DFT results

With DFT-r2SCAN, we obtain for the (0 1 1) facet of β-CuGaO<sub>2</sub> (remark: may be polar) a surface energy σ of 1.02 J/m2.
Calculations on Sc<sub>3</sub>SbTe<sub>2</sub> (Cmcm) with r²SCAN+rVV10 yield a volume of 25.5 Å³/atom.
With DFT-r2SCAN, we obtain for Hf2ZrSnN (Cmcm) a bulk modulus of 154 GPa.
Calculations on the (11-20) surface of K4BaI6 (R-3c) with r²SCAN+rVV10 yield an ionization energy of 5.93 eV.
With DFT-r2SCAN, we obtain for Mg3HgO4 (Pmn21) a bulk modulus of 117 GPa.
Calculations on Zr<sub>8</sub>CO<sub>3</sub> (C2/m) with DFT-r2SCAN yield a density ρ of 6.67 g cm⁻³, an E<sub>compound</sub> − E<sub>competing</sub> phases of 68 meV atom⁻¹, a cohesive energy of the solid of 6.76 eV atom⁻¹ and a D(E<sub>F</sub>) of 0.59 per eV per atom.
Calculations on BaBe<sub>2</sub>N<sub>2</sub> (I4/mcm) with DFT-r2SCAN yield a formation energy per atom of -1.15 eV atom⁻¹.
With DFT-r2SCAN, we obtain for Pt<sub>7</sub>RuN<sub>16</sub> (R-3) a formation energy per atom of 0.39 eV atom⁻¹.
Calculations on La2ZnO4 (Pnma) with DFT-HSE06 yield a volume of 17.2 Å³/atom.
With DFT-r2SCAN, we obtain for Ni<sub>3</sub>Al<sub>15</sub>Ge<sub>4</sub> (Im-3m) a modulus of rigidity (G) of 58 GPa and an E of 141 GPa.
Calculations on ordered Hf<sub>0.875</sub>Ti<sub>0.125</sub>O<sub>2</sub> (P1) with DFT-HSE06 yield a theoretical electronic band gap of 4.73 eV.
Calculations on PrCoAl4 (Pmma) with DFT-r2SCAN yield a density ρ of 4.80 g cm⁻³, an E<sub>compound</sub> − E<sub>competing</sub> phases of 3 meV atom⁻¹ and a D(E<sub>F</sub>) of 0.24 per eV per atom.
With DFT-r2SCAN, we obtain for Ti<sub>5</sub>Pt (Cmmm) a density ρ of 7.26 g cm⁻³, an E<sub>compound</sub> − E<sub>competing</sub> phases of 80 meV atom⁻¹, a cohesive energy of the solid of 5.23 eV atom⁻¹ and a D(E<sub>F</sub>) of 0.73 per eV per atom.
With the study of a defect (r²SCAN, against HSE06's band edges), we obtain for a F<sub>S</sub> center in Y<sub>3</sub>BiS<sub>6</sub> (P2<sub>1</sub>/m) a defect formation energy for a midgap Fermi level, minimized over the allowed atomic chemical potentials of 0.13 eV.
Calculations on PSe (Pbcn) with r²SCAN+D4 yield a net magnetic moment μ of 0.00 Bohr magnetons per atom.
Calculations on an Al<sub>i</sub> center in HfPd<sub>6</sub>Sn (P4/mmm) with DFT-r2SCAN yield an Al–host binding energy for a single guest atom of -1.45 eV, an intercalation voltage for one added Al atom of -0.48 V, a volume change on inserting one Al atom of 22.0 Å³ and a ΔM<sub>tot</sub> of the cell on adding one Al atom of 0.00 μB.
Calculations on the (2 1 0) facet of PuSi (Pnma) with DFT-r2SCAN yield a WF of 3.50 eV.
Calculations on Ti<sub>3</sub>Ru<sub>4</sub>Si (R-3m) with DFT-r2SCAN yield a formation energy per atom of -0.89 eV atom⁻¹.
Calculations on the (103) surface of ErFe₂Si₂ (I4/mmm, tetragonal) with DFT-r2SCAN yield a WF of 3.99 eV.
Calculations on the (113) surface of Cu9Au2Ge (P4/mmm) with DFT-r2SCAN yield a DFT-r2SCAN adsorption energy of atomic fluorine of -0.426 eV.
With DFT-r2SCAN, we obtain for LaIrGeO (P4/nmm) a volume of 18.5 Å³/atom.
Calculations on a Be<sub>i</sub> center in Al<sub>7</sub>BN<sub>8</sub> (Cm) with r²SCAN, against HSE06's band edges yield a donor transition level below the conduction band minimum of 0.85 eV, an acceptor level position above E<sub>v</sub> of 4.92 eV and a trap depth of the deepest defect level, relative to the nearest band edge of 1.87 eV.
With DFT-r2SCAN, we obtain for Zn<sub>2</sub>Ni<sub>3</sub>SnO<sub>8</sub> (C2/m) a density ρ of 6.21 g cm⁻³, an E<sub>compound</sub> − E<sub>competing</sub> phases of 18 meV atom⁻¹, a cohesive energy of the solid of 4.49 eV atom⁻¹ and a D(E<sub>F</sub>) of 0.04 per eV per atom.
Calculations on the (211) surface of pyrochlore Lu2Ge2O7 (Fd-3m) with DFT-r2SCAN yield a surface energy σ of 2.22 J/m2.